DFT results

crystal & space group & system & method & remark & result \\
\hline
surface reaction H₂O* → OH* + H* on the Si-terminated PtSi(011) surface (axes b < a < c) & - & - & RPBE//rev-vdW-DF2 & not checked against measurements & ΔrE for separately adsorbed species -1.65 eV \\
TiI3 adsorbed on Si/Ti-terminated C54-TiSi2(131) (axes a < b < c) & - & - & r²SCAN+rVV10//rev-vdW-DF2 & the same calculation in rev-vdW-DF2 missed its lab check on binding energies & harmonic ΔG_ads at 200 °C, 10 Pa -3.16 eV; harmonic ΔG_ads at 300 °C, 10 Pa -2.87 eV; harmonic ΔG_ads at 400 °C, 10 Pa -2.58 eV \\
clean Si0.25Ge0.75(001)-2×1 & - & band of the antisymmetric deformation of GeH3 bonded to Si (2 modes per cell) at the reacting site after the step GeH4(g) → GeH3* + H* (at the two atoms of one dimer (bare Si and bare Si)), 2.5 nm² per periodic cell & DFT-PBEsol & the product may have lower forms & intensity-weighted band center in the harmonic approximation 841 1/cm \\
α-Al2O3 & R-3c & Ge on Al's site next to a vacancy of Al, charge +1, spin 3/2, about C3 symmetry, nucleus: Al with 6 O at 1.85 to 1.97 Å, 4.0 Å from the atom with the most spin, mean of 3 alike & r²SCAN on HSE06 geometries & a state with opposed spins is lower; the ground state is unsure; the isotropic part lacks core polarization & isotropic ²⁷Al HFCC 1.37 MHz; axial hyperfine coupling constant b of ²⁷Al with A∥ = a + 2b 0.69 MHz \\
anatase (titanium(IV) oxide) & - & Cu_Ti center, charge 0, spin 3/2, about C2v symmetry, nucleus: O with 1 Cu at 2.02 Å and 2 Ti at 2.10 Å, 2.02 Å from the atom with the most spin & PBEsol on HSE06 geometries & a lower, rearranged state exists & Fermi contact hyperfine coupling a_iso of ¹⁷O -18.1 MHz; ¹⁷O anisotropic hfi parameter (A∥ − a)/2 -26.3 MHz; oxygen-17 quadrupole coupling constant (QCC) -7.58 MHz; net unpaired spin inside the atomic Voronoi polyhedron 0.839 electrons \\
Zn in place of one Ni atom 0.2 Å below the Al/Ni-terminated NiAl(110) surface & - & - & RPBE on rescaled rev-vdW-DF2 geometries & the same calculation in rev-vdW-DF2 missed its lab check on pure metals & substitution energy of Zn for Ni relative to solid Zn and ferromagnetic bulk Ni 0.41 eV; segregation energy E_seg with respect to the same type of site at a depth of 4.2 Å (negative if this site is favoured) -1.09 eV \\
interstitial H in non-crystalline Ga₂O₃ & - & charge -1, hydroxyl O bonded to Ga at 1.98 and 2.01 Å, next O at 2.59 Å from H & DFT-r2SCAN & a learned potential made the glass; this method's wavenumbers just missed their lab check & O-H stretching mode frequency (harmonic) 3690 1/cm; O-H bond length 0.968 Å; QB(H) 0.57 e \\
amorphous In-Ga oxide (In:Ga = 1:1) & - & O atom (bonded to 3 In and 1 Ga; 3.26 Å from the defect) at interstitial H (charge -1; as H on metal; nearest metals Ga at 1.6 Å, In at 1.9 Å, Ga at 2.7 Å, In at 2.9 Å and Ga at 3.0 Å) & DFT-r2SCAN & not checked against measurements; a learned potential made the glass; usually not the lowest form at this charge; without the cell's charged background, about 0.2 eV higher per unit of positive charge; with the core hole its sign may differ & O 1s XPS binding energy shift (initial-state approximation) referenced to the mean of all O sites in the defect-free film 0.48 eV; defect-induced initial-state shift in the O 1s binding energy of the same atom 0.03 eV \\
diamond cubic Si & Fd-3m & Sb on Si's site next to Sn on Si's site, charge +1, atom: Si with 3 Si at 2.34 to 2.35 Å and 1 Sb at 2.54 Å, 2.5 Å from the defect & PBEsol ΔSCF on r²SCAN geometries & such values missed their lab check; one k-point can split like atoms by about 0.3 eV; the frozen core may make Si's shifts 10 to 20% too large & Si 2p core-level shift relative to the perfect crystal 0.53 eV \\
first intermediate in the aqueous cleavage of the Si-N bond of Si(OH)3-NHSiH3 (a cluster model of silicon nitride) by H2O2 (keeping its O-O bond) & - & 3 further explicit waters, etchant at 1 mol/L, associative path; at this point: adduct & ωB97M-V/SMD//B3LYP-D4 & - & Wiberg bond index of the Si–N bond to the leaving group 0.65; intrinsic atomic orbital partial charge on the central silicon atom 1.81 e; IAO atomic charge on the departing N atom -1.15 e \\
NiCp2 adsorbed on Si-terminated NiSi2(111) & - & - & r²SCAN+rVV10//rev-vdW-DF2 & the same calculation in rev-vdW-DF2 missed its lab check & adsorption energy E_ads (negative = bound) -1.02 eV; formation energy relative to Ni(s), CH₄(g) and H₂(g) 13.04 eV \\
In-Ga-Zn oxide (amorphous, 5:1:6 metal atomic ratio) & - & O atom (bonded to 3 In and 1 Ga; 3.44 Å from the defect) at interstitial H (charge +1; as a hydroxyl; nearest metals Zn at 2.2 Å, Zn at 2.3 Å, Zn at 2.4 Å, In at 2.8 Å and In at 2.9 Å) & DFT-r2SCAN & not checked against measurements; a learned potential made the glass; without the cell's charged background, about 0.2 eV higher per unit of positive charge; with the core hole its sign may differ & O 1s XPS binding energy shift (initial-state approximation) referenced to the mean of all O sites in the defect-free film 0.57 eV; defect-induced initial-state shift in the O 1s binding energy of the same atom -0.05 eV \\